## Zr<sub>3</sub>ScSb<sub>2</sub> (zirconium scandium antimonide) (P-4m2)
BLYP results
remark: doubtful: it includes the strain energy of another functional's geometry
mixing enthalpy with respect to P4/nmm Sc<sub>2</sub>Sb and P4/nmm Zr<sub>2</sub>Sb: 53.82 meV/atom